r2SCAN gives a H–C defect pair (Hᵢ–C(O)) in m-hafnium dioxide (charge +3, at a 3-fold site of O, C1 symmetry, local vibrational mode: the 3rd highest of 5, a bend or wag of H across its bond to C) a harmonic frequency of 1174 cm⁻¹, an ω_harm (¹²C → ¹³C at the defect's C) of 1169 cm⁻¹ and a harmonic vibrational frequency with ¹⁸O substituted for ¹⁶O at an O site 1.45 Å from the defect C atom of 1170 cm⁻¹.
PBEsol gives the band of the O-H stretch of OH bonded to two Al (the higher in wavenumber of 2 such; 3 modes per cell) at the reacting site before the step O-H* + MoF6 → O-MoF5* + HF on hydroxylated α-Al2O3(0001), with 15.3 bridging OH per nm² (1.4 nm² cell) (remark: such values missed their lab check in r2SCAN+rVV10) an intensity-weighted harmonic frequency ΣI_iω_i/ΣI_i of 3757 cm⁻¹.
rev-vdW-DF2 gives the band of the Si-Si stretch of Si bonded to two Cl and two Si (mixed with the motion of the slab's own bonds; the lower in wavenumber of 2 such; one mode per cell) at the reacting site after the step SiCl2(g) → SiCl2* (at the two atoms of one dimer (bare Si and bare Si)) on pristine Si(001)(2×1) (2.4 nm² cell) (remark: the product may have lower forms; less sure, as it couples to atoms that were held) a harmonic vibrational frequency of 426 cm⁻¹.
PBEsol gives the band of the N-H stretch of weakly hydrogen-bonded NH bonded to two Si (mixed with the antisymmetric N-H stretch of NH2 bonded to Hf and Si; one mode per cell) at the reacting site after the step N-H* + Hf(NMe2)4 → N-Hf(NMe2)3* + HNMe2 on β-Si3N4(0001) with 6.0 NH2 and 6.0 NH per nm² (1.5 nm² cell) (remark: such values missed their lab check in r2SCAN+rVV10; the product may have lower forms) a harmonic vibrational frequency of 3411 cm⁻¹.
rev-vdW-DF2 gives the band of the twist of CH2 bonded to C and Si (mixed with the rock of CH3 bonded to C; the higher in wavenumber of 2 such; one mode per cell) at the reacting site after the step O-H* + Si(nPr)(OMe)3 → O-Si(nPr)(OMe)2* + MeOH on α-cristobalite SiO2(101) with 4.9 single silanols per nm² (1.6 nm² cell) (remark: such values missed their lab check in r2SCAN+rVV10; the product may have lower forms) a harmonic vibrational frequency of 1178 cm⁻¹.
rev-vdW-DF2 gives the band of the umbrella of CH3 bonded to N (2 modes per cell) at the reacting site after the step Ge-H* + SiMe3(NMe2) → Ge-NMe2* + SiHMe3 on dimerized Ge(100) slab (2×1 reconstruction, one terminal H per dimer atom) (1.3 nm² cell) (remark: the product may have lower forms) an intensity-weighted harmonic frequency ΣI_iω_i/ΣI_i of 1397 cm⁻¹.